Calculated properties

formula	system	theory	remark	log10 reaction rate (s⁻¹ per free site, from gas, 1 Torr, 25 °C)	log10 reaction rate (s⁻¹ per free site, from gas, 1 Torr, 250 °C)	log10 reaction rate (s⁻¹ per free site, from gas, 1 Torr, 600 °C)	log₁₀[k(25 °C)/s⁻¹] for reaction from the adsorbed complex
α-cristobalite SiO2(101) surface with a coverage of 4.9 F/nm²	etch step (*O)SiF3 + CF4(g) → *OCF3 + SiF4(g) (CF4 breaking the last Si-O back bond; once the site has reacted with 2 HF), in-plane cell area of 1.63 nm²	transition-state theory on HSE06-D3(BJ)//r2SCAN+rVV10 with a CCSD(T) cluster correction	r2SCAN+rVV10 missed its lab check on barriers	-63.7	-35.9	-20.9	-54.2